First-principles data

- rock-salt lead monoselenide: PBE+D3 ω_max(Γ) with LO-TO splitting 137 cm-1, LO phonon frequency at Γ 137 cm-1 [measured: zone-centre LO phonon = 133 cm⁻¹ (NaCl type, 300 K)]
- BiTeI (P3m1): RPBE (remark: it relaxed far from the starting structure) ω_max(Γ) with LO-TO splitting 142 cm-1
- rutile tin(IV) oxide (P4₂/mnm): PBE0 ω_max(Γ) with LO-TO splitting 778 cm-1
- spinel silver orthomolybdate: r2SCAN ω_max(Γ) with LO-TO splitting 866 cm-1
- covellite CuS (P63/mmc): r2SCAN-L (remark: the same as without the splitting, since it is a metal in r²SCAN-L) ω_max(Γ) with LO-TO splitting 424 cm-1
- CsCl-type CsI (Pm-3m): PBE0 ω_max(Γ) with LO-TO splitting 81.7 cm-1, LO phonon frequency at Γ 81.7 cm-1 [measured: zone-centre LO phonon = 85 cm⁻¹ (CsCl type, infrared reflectivity oscillator fit)]
- M-type hexaferrite SrM: r2SCAN+D4 (remark: with HSE06's ε∞) ω_max(Γ) with LO-TO splitting 737 cm-1
- rock-salt NaCl: LDA ω_max(Γ) with LO-TO splitting 270 cm-1, LO phonon frequency at Γ 270 cm-1 [measured: zone-centre LO phonon = 270 cm⁻¹]
- rock-salt strontium monosulfide: r2SCAN+D3 ω_max(Γ) with LO-TO splitting 294 cm-1, LO phonon frequency at Γ 294 cm-1 [measured: zone-centre LO phonon = 282 cm⁻¹]
- cubic cobaltous oxide (Fm3̄m): rev-vdW-DF2 (remark: the same as without the splitting, since it is a metal in rev-vdW-DF2) ω_max(Γ) with LO-TO splitting 372 cm-1 [measured: zone-centre LO phonon = 520 cm⁻¹ (rock-salt, neutron scattering)]
- zircon-type LuVO4 (I41/amd): PBE+U ω_max(Γ) with LO-TO splitting 931 cm-1
- diamond-cubic germanium: revPBE (remark: the same as without the splitting, since it has no polar mode) ω_max(Γ) with LO-TO splitting 268 cm-1 [measured: zone-centre LO phonon = 9.12 THz (diamond)]
- HT-lithium cobalt dioxide: r2SCAN+U ω_max(Γ) with LO-TO splitting 713 cm-1
- TlCl (Pm-3m): PBE0 ω_max(Γ) with LO-TO splitting 157 cm-1, LO phonon frequency at Γ 157 cm-1 [measured: zone-centre LO phonon = 158 cm⁻¹ (infrared reflectivity oscillator fit)]
- cadmoselite (cadmium(II) selenide): revPBE+D3 ω_max(Γ) with LO-TO splitting 205 cm-1 [measured: zone-centre LO phonon = 207.25 cm⁻¹ (single crystal, A1 or E1 not distinguished, Raman scattering)]
- orthorhombic aluminium tungstate: HSE06 ω_max(Γ) with LO-TO splitting 1080 cm-1
- trippkeite copper(II) metaarsenite: PBEsol ω_max(Γ) with LO-TO splitting 750 cm-1
- galena (lead monosulfide): PBE0 ω_max(Γ) with LO-TO splitting 232 cm-1, LO phonon frequency at Γ 232 cm-1 [measured: zone-centre LO phonon = 223 cm⁻¹ (cubic)]
- rutile magnesium difluoride (P4₂/mnm): r2SCANh ω_max(Γ) with LO-TO splitting 630 cm-1
- monoclinic potassium hexafluoroyttrate: r2SCAN ω_max(Γ) with LO-TO splitting 470 cm-1
- xenotime thulium(III) phosphate: r2SCAN+D4 ω_max(Γ) with LO-TO splitting 1200 cm-1
- m-gallium monotelluride: PBE ω_max(Γ) with LO-TO splitting 269 cm-1
- rock-salt barium monoselenide (Fm3̄m): r2SCAN+D4 ω_max(Γ) with LO-TO splitting 173 cm-1, LO phonon frequency at Γ 173 cm-1 [measured: zone-centre LO phonon = 156 cm⁻¹]
- ilmenite magnesium titanium trioxide: r2SCAN+D4 ω_max(Γ) with LO-TO splitting 820 cm-1